| crystal | symmetry | system | functional | remark | result |
|---|---|---|---|---|---|
| gaseous InF2Cl | - | name: chlorodifluoroindium | binary-encounter-Bethe (BEB) theory on Hartree-Fock orbitals with an ωB97M-V threshold | this method missed its lab check | maximum total electron ionization cross section σ_max 7.98 Å² |
| free-standing (010) slab of polar orthorhombic (Pca21) Hf0.5Zr0.5O2 with 6 cation layers | - | c-axis polarization, plane-by-plane Hf/Zr alternation, top and bottom each with 1 NH in place of O per 27 Å² cell | one-shot HSE06 on r²SCAN+rVV10 orbitals and geometries | not checked against measurements; the bare film is only metastable | energy per O-to-NH exchange on the clean film by reaction with NH3 and loss of H2O (products minus reactants) 1.099 eV |
| gas-phase oxidative addition Rh(EtCp)(CO) + HF → RhH(EtCp)F(CO) | - | - | ωB97M-V//ωB97X-D3(BJ) | this method missed its lab check on transition metals' reaction enthalpies | ΔrH(298 K) -76.4 kJ mol⁻¹; reaction Gibbs free energy (T = 100 °C, p = 1 bar) -20.6 kJ mol⁻¹; reaction Gibbs free energy (T = 200 °C, p = 1 bar) -5.2 kJ mol⁻¹; reaction Gibbs free energy (T = 300 °C, p = 1 bar) 10.2 kJ mol⁻¹; reaction Gibbs free energy (T = 400 °C, p = 1 bar) 25.6 kJ mol⁻¹ |
| CF2 on clean GaP(110) | - | molecular adsorbate, areal density 0.80 nm⁻² | rev-vdW-DF2//r²SCAN+rVV10 | the same calculation in r2SCAN+rVV10 missed its lab check; a bond of the surface opens | adsorption energy (negative if bound) -1.30 eV |
| zinc-blende SiGe | - | Sn_{Ge}-V_{Si} complex, an ordered alloy, charge 0, spin 1, about C3v symmetry, nucleus: Ge with 4 Si at 2.40 to 2.44 Å, 4.04 Å from the atom with the most spin, mean of 3 alike | HSE06 | the ground state is unsure; probably depends on the cell's size; the isotropic part lacks core polarization | ⁷³Ge Fermi contact hyperfine interaction -2.53 MHz; anisotropic ⁷³Ge hyperfine coupling constant b (A∥ = a + 2b) -0.67 MHz |
| dinickel silicide | Pnma | bound Br–vacancy pair, with the vacancy on the Ni site,, the inequivalent Ni site giving the lowest value, Br bonded to 9 Ni and 1 Si, one Si displaced from its own site to one of the Ni sites, inclusive of vacancy creation, Br extracted from HBr liberating H2, removed Ni referred to pure Ni | PBEsol on rescaled r²SCAN geometries | not checked against measurements | solution energy without ZPE correction 5.82 eV; dissolution energy with r2SCAN zero-point correction 5.82 eV |
| C | Fd-3m | S on C's site next to S on C's site, charge +1, spin 1/2, about C2h symmetry | DD-PBE0 on HSE06 geometries | - | total spin-up minus spin-down population of the C atoms 0.58 electrons; total spin-up minus spin-down population of the S atoms 0.41 electrons |
| non-crystalline In–Ga–Zn oxide with [In]:[Ga]:[Zn] = 1:1:2 | - | O atom (bonded to 1 In, 1 Ga and 1 Zn; 3.71 Å from the defect) at interstitial H (charge -1; as a hydroxyl; nearest metals Ga at 2.3 Å, Zn at 2.5 Å, Ga at 2.5 Å, Ga at 2.8 Å and Zn at 3.0 Å) | r2SCAN | such values missed their lab check; a learned potential made the glass; metals trap two of the electrons, and in HSE06 such forms are almost never as stable as charge +1; includes a lasting rearrangement of the glass; the sign means little, as η is near 1 | ¹⁷O C_Q 5.67 MHz; asymmetry parameter η of the electric field gradient tensor 0.95 |
| 4H-carborundum | P63mc | complex of a Mg substitutional on Si and a vanadium substitutional on Si, 4H polytype, charge -2, spin 1/2, on the quasi-cubic site of Si and the quasi-cubic site of Si, about C1 symmetry, nucleus: V with 4 C at 1.85 to 2.01 Å, part of the defect and with the most spin | r²SCAN on HSE06 geometries | not checked against measurements | vanadium-51 quadrupolar coupling CQ -3.87 MHz |
| non-crystalline In–Ga–Zn oxide with [In]:[Ga]:[Zn] = 1:4:1 | - | Ga atom (bonded to 4 O; 3.74 Å from the defect) at an O vacancy holding one H (charge -1; as H on metal; the missing O was bonded to 3 Ga and 1 Zn; nearest metals Ga at 1.5 Å, Ga at 1.8 Å, Zn at 2.2 Å, Ga at 2.4 Å and Zn at 3.4 Å) | r2SCAN | not checked against measurements; a learned potential made the glass; it may ionize in a larger cell; metals trap two of the electrons, and in HSE06 such forms are almost never as stable as charge +1; without the cell's charged background, about 0.2 eV higher per unit of positive charge; with the core hole its sign may differ | ΔEB(Ga 1s, initial state) with respect to the pristine-film Ga average 0.06 eV; ΔEB(Ga 1s, initial state) with respect to the same site in the defect-free cell -0.19 eV |
| amorphous In2O3 | - | reaction In-O + H2 → In-H + H-O of one molecule with one In-O bond, at one 2.24 Å bond picked as typical, with the attacked In bonded to 6 O, and the leaving O to 4 In at angles of 97°, 99° and 111° to the bond | r²SCAN+rVV10 | this method missed its lab check on reaction energies; a learned potential made the glass; other bonds change too; the search is unsure in glasses with a metal; reducing the cations instead may be far more favourable | energy change on reaction, starting from the free gas and the gas-free glass (negative when favoured) 0.87 eV |
| non-crystalline In–Ga–Zn oxide with [In]:[Ga]:[Zn] = 3:2:1 | - | O atom (bonded to 3 In and 1 Ga; 2.88 Å from the defect) at an O vacancy holding one H (charge +1; as H on metal; the missing O was bonded to 1 In, 1 Ga and 1 Zn; nearest metals Ga at 1.8 Å, In at 2.1 Å, Zn at 2.3 Å, Ga at 3.1 Å and In at 3.7 Å) | HSE06 on r²SCAN geometries | such values missed their lab check; a learned potential made the glass; the sign means little, as η is near 1 | ¹⁷O C_Q 1.69 MHz |
| polar orthorhombic (Pca21) HfO2 with Ho on 6.25% of the cation sites and compensating vacancies on 1.56% of the O sites | - | stress-free, one quasi-random Hf30Ho2O63 cell, uniform polarization reversal through the tetragonal structure | r2SCAN | the same calculation in r2SCAN+rVV10 missed its lab check; the tetragonal structure is distorted; real films switch at far lower fields | intrinsic coercive field for forward switching, from the steepest slope of the energy path 16.0 MV/cm; intrinsic Ec from the steepest slope of the path (backward) 12.6 MV/cm |
| Pb-doped InP (F-43m, 6.25% of In sites substituted, 1.2×10²¹ cm⁻³) | - | neutral dopants in a periodic supercell, lattice constants fixed at the undoped r2SCAN+rVV10 values, without SOC | r2SCAN | not checked against measurements; a negative gap means that bands overlap; its carriers are neither clearly free nor bound | calculated HOMO–LUMO gap of the doped supercell over the sampled k-points -0.315 eV |
| V_O–2H complex near the a-Al2O3/β-Ga2O3(-201) interface | - | 3.3 Å inside β-phase Ga2O3 from interface #1 | HISS | one site in one model; a metastable level in HSE06; the same calculation in HSE06 missed its lab check | E(+1/0) − EV(β-Ga2O3) 3.13 eV |
| a-GaZnO (Ga:Zn = 1:2) | - | O atom (bonded to 1 Ga and 2 Zn; 3.83 Å from the defect) at interstitial H (charge -1; as a hydroxyl; nearest metals Ga at 2.4 Å, Ga at 2.5 Å, Zn at 2.8 Å, Ga at 2.8 Å and Zn at 3.3 Å) | HSE06 on r²SCAN geometries | such values missed their lab check; a learned potential made the glass; it may ionize in a larger cell; metals trap two of the electrons, and in HSE06 such forms are almost never as stable as charge +1; includes a lasting rearrangement of the glass | ¹⁷O C_Q 5.68 MHz |
| reaction SiCl* + H* → HCl* + Si* on Si/Ti-terminated Ti5Si3(0001) | - | - | rev-vdW-DF2 | this method missed its lab check; the program warned about an electronic state; only an estimate, as no saddle converged | activation energy relative to the separately adsorbed reactants 2.27 eV |
| nickel disilicide | Fm-3m | freestanding 1.24-nm-thick (111)-oriented thin film, 12 atomic layers thick, terminated on each side by Si 0.78 Å above the next Ni plane before relaxation, ordered top-side N adsorption at 8×10¹⁴ atoms/cm² | r2SCAN | the adsorbed layer is unstable against desorbing as molecules | relaxed d_1,2 (top layer = 1) 1.137 Å; relaxed d_2,3 (top layer = 1) 0.829 Å; relaxed d_3,4 (top layer = 1) 1.457 Å |
| wurtzite gallium mononitride | P63mc | Be_{Ga}-Mg_{Ga} complex, spin-1/2 center with charge -1 and roughly C1 symmetry | HSE06 | - | total spin-up minus spin-down population of the Be atoms 0.00 electrons; total spin-up minus spin-down population of the Ga atoms -0.01 electrons; total spin-up minus spin-down population of the Mg atoms 0.03 electrons; total spin-up minus spin-down population of the N atoms 0.98 electrons |
| reaction 1/2 ZrSi2(s) + SiH2I2(g) → 2 Si(s) + 1/2 ZrI4(g) + H2(g) | - | - | optB88-vdW//rev-vdW-DF2 | this method missed its lab check, putting depositions too far uphill | ΔE_rxn (electronic) -0.63 eV; Gibbs free energy change at 200 °C for gaseous reactants and products each at 1 bar -0.84 eV; Gibbs free energy change at 300 °C for gaseous reactants and products each at 1 bar -0.87 eV; Gibbs free energy change at 400 °C for gaseous reactants and products each at 1 bar -0.92 eV |
| Pca2₁ ZrO2 with La on 6.25% and Ta on 6.25% of the cation sites | - | -2% biaxially strained (001) film, disorder represented by a single Zr28La2Ta2O64 SQS, concerted polarization flip via Pbcm as the oxygens pass between cations from one side of their plane to the other | HSE06 on r²SCAN+rVV10 geometries | not checked against measurements | switching barrier Eb 131.9 meV per formula unit |
| O2* dissociation to 2 O* on Rh(111) + 2.5 Me-amd/nm² | - | 1.57 nm² cell, Me-amd: N,N'-dimethylacetamidinate | r²SCAN+rVV10//rev-vdW-DF2 | the same calculation in rev-vdW-DF2 missed its lab check on clean surfaces' barriers; the slab's lower magnetic state isn't used | ETS − EIS, with the adsorbed reactant as initial state 0.13 eV; reverse activation energy relative to the separately adsorbed products 2.83 eV |
| (0001)-oriented β-Si3N4 with surface concentrations of 6.0 × 10¹⁴ OH/cm² and 6.0 × 10¹⁴ NH/cm² | - | C atom (bonded to 3 H and Al; one of 2 alike) of intact adsorbed AlMe2Cl, at a coverage of 0.67/nm² | HSE06 ΔSCF on r²SCAN+rVV10 geometries | its lab check passed, but had no case like this; the surface is metastable, as it has a lower form; a bond of the surface opens | EB(C 1s) (adsorbate-free surface E_vac = 0, calibrated to one experimental line) 287.95 eV |
| first intermediate in the aqueous cleavage of the Si-H bond of Si(SiH3)2(OH)-H (a cluster model of silicon) by OH⁻ with N(CH3)4⁺ | - | 3 further explicit waters, etchant at 1 mol/L, its parts already together, associative path; at this point: adduct | ωB97M-V/SMD//B3LYP-D4 | - | Wiberg index of the scissile Si–H bond to the leaving group 0.88; IAO-derived charge of the silicon center 0.74 e; leaving-hydrogen IAO charge -0.18 e |
| the gas-phase ion-pair formation e⁻ + Nb(O)HEt2 → Nb(O)Et2⁺ + H⁻ + e⁻ | - | - | CCSD(T)//ωB97X-D3(BJ) | not checked against measurements; some of this molecule's thresholds have a large triples correction | thermodynamic threshold (T = 0 K) 8.78 eV |
| gas-phase protolysis Ru(dmpd)2 + CH3OH → Ru(CH3O)(dmpd) + Hdmpd | - | Hdmpd: 2,4-dimethyl-1,3-pentadiene, dmpd: 2,4-dimethylpentadienyl | ωB97X-D3(BJ) | - | Δ‡S at 298 K and 1 bar (singlet PES, referenced to separated reactants) -171.7 J/(mol K); change in zero-point energy on going from the free reactants to the singlet transition state -7.9 kJ mol⁻¹ |
| monoclinic hafnium(IV) oxide | P21/c | N_{O}-Sc_{Hf} complex, global-minimum configuration found for each charge state | HSE06 | the pair may not be bound; not checked against measurements | relaxation volume at charge -2, Fermi level at the top of the valence band 3.8 Å^3; relaxation volume of the defect with charge -2, electron chemical potential at the CBM 3.7 Å^3; slope of defect formation energy vs. (001) biaxial tensile strain, charge state -2, Fermi level at VBM -110 meV/%; rate of change of formation energy with axial tensile strain, stress applied along [100] only, charge -2, electron chemical potential at the valence band maximum -101 meV/% |
| anatase TiO2 (I41/amd) with H at 0.781% of the O positions and a dopant density of 4.6 × 10²⁰ /cm³ | - | neutral dopants on a regular lattice, r2SCAN cell of the dopant-free crystal, SOC off | LAK on r²SCAN geometries | not checked against measurements | εF − εc for rigid undoped-host bands at matched electron concentration 0.206 eV; density of states at the Fermi energy for a rigid-band model of the pristine host with equal electron density 3.7e+21 per eV per cm³ |
| non-crystalline In–Ga–Zn oxide with [In]:[Ga]:[Zn] = 2:1:1 | - | In atom (neighbours O at 2.06, 2.15, 2.21 and 2.27 Å; H at 2.25 Å; nearest metal In at 3.03 Å; 2.02 Å from the defect) with the most spin in its sphere at an O vacancy holding one H (charge 0; as H on metal; the missing O was bonded to 3 In and 1 Zn; nearest metals In at 2.0 Å, In at 2.1 Å, In at 2.4 Å, Zn at 2.5 Å and Zn at 3.5 Å) | LAK on r²SCAN geometries | not checked against measurements; a learned potential made the glass; it may ionize in a larger cell; the isotropic part lacks core polarization; this form is never the stable one in HSE06 | isotropic ¹¹⁵In HFCC 2380 MHz; A_min(¹¹⁵In) (hyperfine principal value of smallest magnitude) 2309 MHz; principal ¹¹⁵In hyperfine coupling constant of intermediate magnitude 2313 MHz; ¹¹⁵In hyperfine interaction along the principal axis of strongest coupling 2517 MHz |
| CH3CH2CH2CH3(ads) → CH3CH2CH2CH2(ads) + H(ads) on Al/Cu-terminated θ-CuAl2(101) | - | - | rev-vdW-DF2 | not checked against measurements | reaction energy E_rxn, non-interacting separate adsorbates 0.19 eV |
| non-crystalline In–Ga–Zn oxide with [In]:[Ga]:[Zn] = 2:1:2 | - | In atom (bonded to 5 O; 2.47 Å from the defect) at an O vacancy (charge +2; the missing O was bonded to 2 In, 1 Ga and 1 Zn; nearest metals Ga at 1.6 Å, Zn at 1.9 Å, In at 2.5 Å, In at 2.7 Å and In at 3.3 Å) | r2SCAN | not checked against measurements; a learned potential made the glass; includes a lasting rearrangement of the glass; without the cell's charged background, about 0.2 eV higher per unit of positive charge; with the core hole its sign may differ | ΔEB(In 1s, initial state) with respect to the pristine-film In average 0.48 eV; ΔEB(In 1s, initial state) with respect to the same site in the defect-free cell 0.24 eV |
| gold dialuminide | Fm-3m | W_{Au}, element-rich limits at μi = μi(pure element) or where a vacancy formation energy reaches zero, other compounds neglected | r2SCAN | not checked against measurements | defect formation energy of dissolved W, Au-rich chemical potentials, bulk W reference 3.80 eV; defect formation energy of dissolved W, Al-rich chemical potentials, bulk W reference 2.35 eV |